First-principles data

rhombohedral LiCuRuBr₆ (R3, no. 146)
functional: B3LYP
net magnetic moment μ: 0.22 μ_B/atom

orthorhombic RbH₂OF(010) surface (Pnma, no. 62), 4.1 Å film
functional: PET-OMat-S (machine-learned potential)
remark: doubtful: the cells may differ in a second way, such as a distortion that only some of them made, so their differences needn't come from the stated change
surface energy γ: 0.20 J/m^2

orthorhombic Fr₂Li₂ZnHgSe₄ (C222, no. 21)
functional: GGA-PBEsol
hole conductivity effective mass (directional harmonic mean): 0.392 m0
isotropic shear modulus μ (Hill approximation): 17.18 GPa
isotropic Young's modulus in the Voigt–Reuss–Hill (VRH) scheme: 42.55 GPa
highest Γ-point phonon frequency of the simulation cell: 344.6 cm-1
excess enthalpy over a mechanical mixture of I-4m2 FrLiHgSe₂ and I-4m2 FrLiZnSe₂: -5.926 meV per atom
Voigt-Reuss-Hill Poisson ratio ν_VRH: 0.238

rhombohedral BaCa₂Mg₂In₂ (R-3m, no. 166), Ge incorporated on the In sublattice (Ge_{In}), 1 in 8
functional: vdW-DF-C09
density of states within about 0.4 eV of the Fermi energy: 0.543 states/eV per atom

tetragonal BaSrBiF₂ (I4mm, no. 107)
functional: DFT-LDA
remark: doubtful: it includes the strain energy of another functional's geometry
formation energy from the elements: -2.83 eV/atom

triclinic W₂TlInO₂Br₈ (P-1, no. 2)
functional: BEEF-vdW
remark: doubtful: it includes the strain energy of another functional's geometry
excess enthalpy over a mechanical mixture of C2/m WTlOBr₄ and C2/m WInOBr₄: 0.453 meV per atom

monoclinic MgGa₂Se₂Te₂ (C2, no. 5)
functional: GGA-PBEsol
θ_D^el: 205.0 K

hexagonal Al₃As₂Sb(10-10) surface (P6₃mc, no. 186), 7.1 Å film
functional: r2SCAN meta-GGA
surface energy γ: 0.62 J/m^2

hexagonal KZnP(11-20) surface (P-6m2, no. 187), 12.1 Å film
functional: HSE06 hybrid DFT
mean nearest-neighbour distance: 2.599 Å
slab thickness between the outermost nuclei: 11.18 Å
shortest nearest-neighbor distance: 2.196 Å

cubic Rb₃CoH₆ (Fm-3m, no. 225), neutral Co-site vacancy (V_{Co}), 40-atom cell, from the pure elements
functional: DFT-LDA
remark: doubtful: it includes the strain energy of another functional's geometry
E_form: 3.71 eV

tetragonal Ti₉TaPd₁₇ (I4mm, no. 107)
functional: optB88-vdW
density of states within about 0.4 eV of the Fermi energy: 0.742 states/eV per atom

trigonal VHfNbC₃(11-20) surface (P3m1, no. 156), 6.2 Å film
functional: r2SCAN+rVV10+SOC
remark: doubtful: it includes the strain energy of another functional's geometry
surface energy γ: 3.58 J/m^2

PdAl (Pnma)
functional: PET-OMat-S (machine-learned potential)
volume per atom: 15.6 Å³/atom

Y4CoAg (C2/c), (100) surface, 8.1 Å film
functional: GGA-PBEsol
remark: doubtful: the cells may differ in a second way, such as a distortion that only some of them made, so their differences needn't come from the stated change
work function φ: 3.20 eV

trigonal InAlNSb(11-20) surface (P3m1, no. 156), 3.9 Å film
functional: GGA-PBEsol
valence band maximum below the vacuum level: 5.14 eV

orthorhombic In₃GaSc₂P₆ (C222, no. 21)
functional: r2SCAN meta-GGA
formation energy from the elements: -0.62 eV/atom

orthorhombic Co₃Si(001) surface (Cmcm, no. 63), 7.3 Å film
functional: PBEsol+DMFT
largest local d moment surviving at long times in the paramagnet: 1.506 Bohr magnetons
largest instantaneous d-electron local moment: 1.826 Bohr magnetons
quasiparticle mass renormalisation: 3.060

PtAg2 (P-3m1), (10-11) surface, 6.9 Å film
functional: r2SCAN meta-GGA
work function φ: 4.60 eV

triclinic BaRh₂F₁₂ (P-1, no. 2)
functional: rVV10
calculated widest band gap in the vicinity of the Fermi level: 1.951 eV
calculated energy of the lowest unoccupied state relative to the highest occupied state: 0.000 eV

trigonal Sc₅Te₃ (P-31m, no. 162), Lu incorporated on the Sc sublattice (Lu_{Sc}) (5-fold site), 1 in 30
functional: HSE03
density of states within about 0.4 eV of the Fermi energy: 0.673 states/eV per atom

monoclinic LaSbP₂ (Cm, no. 8), Ba incorporated on the La sublattice (Ba_{La}), 1 in 9
functional: PET-OMat-S+D3(BJ) (machine-learned potential)
ΔE_sub: 1.81 eV

orthorhombic LaNi₂Pt₂Ga₆ (Amm2, no. 38)
functional: r2SCAN meta-GGA
bulk modulus K: 134 GPa

cubic BaCd(110) surface (Pm-3m, no. 221), 8.8 Å film
functional: GGA-PBEsol
surface energy γ: 0.51 J/m^2

tetragonal CaNiCN(100) surface (P4/nmm, no. 129), 10.3 Å film
functional: HSE06 hybrid DFT
calculated electronic band gap: 0.00 eV